Computed values

| formula | space group | system | theory | theoretical density [g cm⁻³] | atomisation energy per atom [eV/atom] | DOS at E<sub>F</sub> [per eV per atom] |
|---|---|---|---|---|---|---|
| orthorhombic VSb<sub>2</sub> | Pnnm, orthorhombic | without spin polarization | DFT (r2SCAN) | 7.26 | 3.17 | 0.826 |